Computed values

r²SCAN gives AgCuZnGeTe4 (I-4) a formation enthalpy of -0.21 eV atom⁻¹.

Stillinger-Weber (force field) gives Hg5ZnSe3Te3 (P3m1) a C44 of 16.07 GPa, a Hill-averaged Poisson ratio of 0.340, a longitudinal sound speed in the polycrystalline material of 3.033 km s⁻¹, a vt (polycrystal) of 1.493 km s⁻¹ and an elastic Debye temperature θD of 160.8 K.

PET-OMAD-S (machine-learned potential) gives SrZn3Ga (I4mm) (+1.5% biaxial strain in the (110) plane, other dimensions held) a strain energy of 3.294 meV per atom and a half-trace of the in-plane stress tensor (compression negative) of 1.742 GPa.

HISS predicts that CaY2Au2AgIn3 (Cm) has an electronic density of states near the Fermi level (within about 0.4 eV) of 0.358 states/eV per atom.

r²SCAN gives Ag5FBr4 (I4/mmm) a volume per atom of 23.7 Å3/atom.

HSE predicts that Li2PbCrO4 (I-42m) has a largest atomic spin magnetic moment of 1.652 Bohr magnetons.

LAK gives PtW2Te3Se3 (R3) (remark: doubtful: it includes the strain energy of another functional's geometry) a formation enthalpy of 0.03 eV atom⁻¹.

rigid-ion Morse (force field) predicts that Ca2ZnO3 (P-3m1) has a shear modulus (VRH average) of 54.50 GPa, an E_Hill of 143.7 GPa, a C11 of 178.7 GPa, a C12 of 112.0 GPa, a C13 of 92.94 GPa and a C33 of 232.8 GPa.

SG4 gives Sn5CdTe6 (C2/m) ([010] axis strained uniaxially by +1%) a strain energy of 0.405 meV per atom and a longitudinal stress in uniaxial tension (+) or compression (−) of 0.419 GPa.

r²SCAN predicts that In3Al5As3Sb5 (R3m) has a bulk elastic modulus of 55 GPa.

optPBE-vdW gives Si5CSn4 (R3m) (+0.5% isotropic strain within the (11-20) plane) an electronic density of states near the Fermi level (within about 0.2 eV) of 0.079 states/eV per atom.

AM05 gives CoRh3Sb4P4 (P1) (remark: doubtful: it includes the strain energy of another functional's geometry) a formation enthalpy of -0.52 eV atom⁻¹.